## Mg2ScSn3 (space group #65)
MACE-MPA-0 (machine-learned potential) results
formation energy: -0.3 eV/atom

## CeRu2P2 (space group #139)
DFT-HSE06 results
remark: doubtful: it includes the strain energy of another functional's geometry
formation energy: -1.3 eV/atom